Calculated properties

Formula; Symmetry; Case; Method; Remark; Result
α-cristobalite SiO2(101) surface with 4.9 single silanol groups per nm²; -; "N atom (in C6H18HfN3; bonded to 2 C and Hf; one of 3 alike) of the adsorbed product of the step O-H* + HfCp(NMe2)3 → O-Hf(NMe2)3* + CpH, 0.61 nm⁻² coverage"; PBEsol ΔSCF on r²SCAN+rVV10 geometries; "not checked against measurements; the product may have lower forms"; core-level shift of N 1s, referenced to N bonded to 2 C and Hf in isolated HfCp(NMe2)3, mean of 3 such atoms 0.22 eV
bare Co(0001) surface; -; N atom (bonded to N, and to 3 Co of the surface) of intact adsorbed N2O, 1.19 nm⁻² coverage; RPBE ΔSCF on r²SCAN+rVV10 geometries; "not checked against measurements; at best metastable, as a reacted form is lower"; N 1s XPS BE shift (ref. N bonded to N in N2O gas, adsorbate-free surface WF added) -5.66 eV
Si(001) with an overlayer of Si4O5N2; -; "N atom (bonded to 3 Si at 1.74 to 1.75 Å; 2.8 Å from the defect's centre; 1.4 Å into the amorphous Si4O5N2 from the interface) at a Si dangling bond (backed by three Si, a centre of the Pb family) with N in place of the Si (charge 0; 0.8 Å into the Si from the interface) in a stack"; r²SCAN ΔSCF on HSE06 geometries; "atoms' shifts narrowly missed their lab check; one small model of the interface"; change in the same atom's N 1s binding energy on introducing the defect 0.23 eV
h-BN; #194; boron-on-nitrogen antisite defect complexed with carbon replacing nitrogen, at the measured lattice, charge +3, atom: N with 4 B at 1.54 to 1.58 Å, 1.5 Å from the defect; r²SCAN ΔSCF; such values missed their lab check; "ΔBE(N 1s) vs. defect-free bulk 4.43 eV; initial-state contribution to the N 1s core-level shift relative to the perfect crystal 4.63 eV; ΔEB(N 1s) due to final-state effects (vs. the pristine host) -0.20 eV"
Si3N4 on polar-face Al0.25Ga0.75N; -; "N atom (bonded to 2 Al at 1.83 to 2.02 Å and 2 Ga at 1.90 Å; 4.6 Å from the defect's centre; 1.3 Å into the Al0.25Ga0.75N from the interface at the N face (000-1) of Al0.25Ga0.75N) at an N vacancy (charge 0; spin moment 1 μB; 5.8 Å into the Al0.25Ga0.75N from the interface at the N face (000-1) of Al0.25Ga0.75N) in a stack"; PBEsol ΔSCF on HSE06 geometries; "atoms' shifts narrowly missed their lab check; one small model of the interface; the mean of any spin-split line"; change in the same atom's N 1s binding energy on introducing the defect 0.81 eV
bare amorphous InGaZnO4; -; "N atom (in C9H17N2Zr; bonded to 2 C and Zr, and to Zn of the surface; one of 2 alike) of reacted ZrCp(NMe2)3 (split into C9H17N2Zr (on O and Zn) and C2H6N (on Ga)), coverage 0.86 per nm²"; r²SCAN ΔSCF on r²SCAN+rVV10 geometries; "not checked against measurements; one small patch, and a learned potential made the glass; other products may be lower"; "N 1s BE shift relative to the average over 3 N atoms with 2 C and one Zr neighbor in free ZrCp(NMe2)3 molecules 1.83 eV; initial-state part of the N 1s shift (relative to N bonded to 2 C and Zr in gaseous ZrCp(NMe2)3, a mean over 3 such atoms) 2.84 eV; final-state (screening) part of the N 1s shift (relative to N bonded to 2 C and Zr in gaseous ZrCp(NMe2)3, a mean over 3 such atoms) -1.01 eV"
a-HfO2 (6.7 OH/nm²); -; N atom (bonded to 2 C and Al, and to Hf of the surface) of intact adsorbed Al(NMe2)3, 0.84 nm⁻² coverage; r²SCAN ΔSCF on r²SCAN+rVV10 geometries; "not checked against measurements; one small patch, and a learned potential made the glass; at best metastable, as a reacted form is lower"; "Eb(N 1s) − Eb(1s of N bonded to 2 C and Al in gaseous Al(NMe2)3) -0.57 eV; initial-state part of the N 1s shift (relative to N bonded to 2 C and Al in gaseous Al(NMe2)3) 0.62 eV; final-state (screening) part of the N 1s shift (relative to N bonded to 2 C and Al in gaseous Al(NMe2)3) -1.19 eV"
Si(100)-(2×1), with one OH and one H on each dimer, and every OH on the same side of the row; -; "N atom (bonded to 2 C and Al; accepting an H bond from O) of intact adsorbed Al(NMe2)3, coverage 0.85 per nm²"; r²SCAN ΔSCF on r²SCAN+rVV10 geometries; "not checked against measurements; the surface is metastable, as it has a lower form; at best metastable, as a reacted form is lower"; "Eb(N 1s) − Eb(1s of N bonded to 2 C and Al in gaseous Al(NMe2)3) -1.06 eV; initial-state part of the N 1s shift (relative to N bonded to 2 C and Al in gaseous Al(NMe2)3) 0.19 eV; final-state (screening) part of the N 1s shift (relative to N bonded to 2 C and Al in gaseous Al(NMe2)3) -1.25 eV"